DFT results

PBE run on Al₂Mg₃Mn₄ (space group P1̄, no. 2) finished: cell volume per atom = 15.9 Å3/atom
GW (G0W0@PBE) run on marcasite-type FeSe₂, +2.4% [010] uniaxial strain, lateral dimensions fixed (remark: doubtful: the k-points may have missed a band edge, or a crossing of bands) finished: computed Eg = 0.51 eV; vs lab value: unstrained FeSe2 (orthorhombic, Pnnm): band gap = 1.0 eV
GW (G0W0@PBEsol) run on AlN₂Y (space group P3m1, no. 156) finished: computed Eg = 2.72 eV
SCAN run on O₆PbSnSr₂ (space group P4/mmm, no. 123) (remark: doubtful) finished: electronic density of states near the Fermi level (within about 0.2 eV) = 0.023 states/eV per atom
PBE run on ordered Mg₀.₅Cd₀.₂₅Zn₀.₂₅O (space group Cm, no. 8) finished: direction-averaged hole mass mh (harmonic mean) = 0.841 m₀
PBE run on Ruddlesden-Popper CoLa₂O₄ (space group I4/mmm, no. 139) finished: D_calc = 7.082 g/cm3, mean NN distance = 2.150 Å, unit cell dimension a = 3.828 Å, unit-cell parameter c = 12.83 Å, average of the 6 shortest interatomic distances from the Co site = 2.045 Å
WC run on Ni₃PdSi₈ (space group P4/mmm, no. 123) finished: electronic density of states near the Fermi level (within about 0.4 eV) = 0.310 states/eV per atom
PBEsol run on ordered Mg₀.₅Zn₀.₅ZrO₃ (space group Cm, no. 8) finished: enthalpy of formation = -2.88 eV/atom
PBE run on SiF4, sheet finished: valence band maximum below the vacuum level = 10.66 eV
PBE run on MgHfSi2O7 (space group C2) finished: enthalpy of formation = -2.97 eV/atom
PBE run on C₃GeSi₂ (space group P6₃mc, no. 186), -2.4% isotropic strain within the (112̄0) plane finished: out-of-plane strain normal to (112̄0) = 0.952 %
PBEsol run on CrMoN₄W₂ (space group P3̄m1, no. 164), uniaxial [112̄0] strain of -0.75% (remark: doubtful) finished: electronic density of states near the Fermi level (within about 0.2 eV) = 0.455 states/eV per atom, strain-induced change in total energy = 1.052 meV atom⁻¹, σ_uniaxial (tensile > 0) = -4.481 GPa
rVV10 run on CrNbS₄ (space group P6̄m2, no. 187), +1% isotropic strain within the (0001) plane (remark: doubtful) finished: out-of-plane strain normal to (0001) = -0.340 %
rev-vdW-DF2 run on Cd₂O₄SnZn (space group I4mm, no. 107) finished: enthalpy of formation = -1.03 eV/atom
LDA run on CsSnI2Br (space group P4/mmm), +2.4% biaxial strain in the (001) plane finished: unit cell dimension a = 6.218 Å, unit-cell parameter c = 5.613 Å, D_calc = 4.479 g/cm3, mean NN distance = 3.204 Å, minimum first-shell coordination distance d_min of Br = 2.806 Å, longest center-to-vertex distance in the Br coordination polyhedron = 2.806 Å
PBEsol run on CuAu-type NiPt (remark: without LO-TO splitting) finished: highest Γ-point phonon frequency = 248 cm^-1
PBEsol run on Li3Al2Bi2 (space group C2/m) finished: unit cell dimension a = 16.66 Å, b-axis lattice constant = 4.527 Å, unit-cell parameter c = 4.363 Å, D_calc = 5.110 g/cm3, mean NN distance = 2.810 Å, lattice angle β of the conventional cell = 103.3 degrees
r2SCAN+rVV10 run on ordered CrW₀.₅Mo₀.₅N₂ (space group P3̄m1, no. 164), P3m1 ordering, 18% unlike pairs (remark: doubtful: it includes the strain energy of another functional's geometry) finished: relative energy vs. the P3m1 ordering with 9% heteroatomic pairs = 26.41 meV atom⁻¹
PBEsol run on MgCdZnO3 (space group P3m1) finished: enthalpy of formation = -1.70 eV/atom
revPBE run on Ta2VMn (space group P2/m), +2% biaxial strain in the (001) plane, other dimensions held finished: electronic density of states near the Fermi level (within about 0.2 eV) = 1.037 states/eV per atom, Fermi velocity averaged over the Fermi surface = 3.543 10⁵ m/s
PBEsol run on ordered Mg₀.₂₅Zn₀.₇₅O (space group Pmm2, no. 25), uniaxial [100] strain of +1.6% (remark: doubtful) finished: direction-averaged hole mass mh (harmonic mean) = 0.618 m₀
PET-OMAD-S (machine-learned potential) run on CHf₂Si (space group P4/mmm, no. 123) finished: bulk elastic modulus = 173 GPa
PBE run on WP (space group P-6m2) finished: electronic density of states near the Fermi level (within about 0.2 eV) = 0.403 states/eV per atom, Fermi velocity averaged over the Fermi surface = 6.540 10⁵ m/s
HSE06@PBE run on BeCd3S2Se2 (space group P3m1), +0.5% biaxial strain in the (11-20) plane finished: computed direct band gap = 1.745 eV
PBE+D3(BJ) run on W2Mo2S3Se5 (space group P3m1), -0.8% biaxial strain in the (0001) plane finished: out-of-plane strain normal to (0001) = 0.288 %
HSE06 run on GeO₇Sc₂Si (space group Cm, no. 8), biaxially strained by +2.4% in the (010) plane, cell otherwise fixed finished: computed direct band gap = 6.283 eV
LDA run on InN (space group F4̄3m, no. 216), biaxially strained by -4.5% in the (001) plane, cell otherwise fixed finished: strain-induced change in total energy = 66.13 meV atom⁻¹, direction-averaged in-plane stress σip (positive for tension) = -17.00 GPa
MACE-MPA-0 (machine-learned potential) run on YAlO3 (space group R32) finished: lowest zone-center optical phonon frequency (negative if imaginary) = 115.9 cm^-1
r2SCAN run on ordered Sc₀.₇₅Ga₀.₂₅N (space group Pmmm, no. 47) finished: cell volume per atom = 10.9 Å3/atom
PBE+D3 run on Se₂Si (space group Ibam, no. 72), uniaxial [001] strain of -2.4% finished: direction-averaged hole mass mh (harmonic mean) = 1.427 m₀, strain-induced change in total energy = 4.431 meV atom⁻¹, σ_uniaxial (tensile > 0) = -2.036 GPa
PBE run on CeNiSi₂ (space group Cmcm, no. 63) finished: cell volume per atom = 17.0 Å3/atom
PBE run on PtNiSi (space group F-43m), at 15 GPa finished: electronic density of states near the Fermi level (within about 0.2 eV) = 0.575 states/eV per atom, Fermi velocity averaged over the Fermi surface = 6.969 10⁵ m/s